According to LAK on r2SCAN geometries, an H atom (neighbours Ga at 1.59 Å (which has 3 O), Zn at 1.76 Å (3 O); nearest O at 2.61 and 2.67 Å) at an O vacancy with one H 3.3 Å away (charge 0; as H on metal; the missing O was bonded to 1 In, 1 Ga and 1 Zn; the metals nearest to the vacant site are In at 1.7 Å, Zn at 2.1 Å, In at 2.2 Å, Ga at 3.4 Å and In at 3.5 Å) in amorphous In-Ga-Zn oxide (In:Ga:Zn = 2:1:2) (remark: a learned potential made the glass; this form is never the stable one in HSE06) has a s-like net spin within the atom's PAW radius of 0.000 electrons. According to HSE06-D3(BJ)//r2SCAN+rVV10, the reaction NH2* + H2O2 → OOH* + NH3 (surface group's replacement) on GaN(10-10) passivated with one NH2 group per top-layer Ga and one H atom per top-layer N (simulation cell of area 0.99 nm²) (remark: not checked against measurements) has a forward barrier from the adsorbed state of 0.92 eV, a relative energy of the TS (separated reactants = 0) of 0.08 eV and a reverse activation energy from an intermediate of 0.31 eV.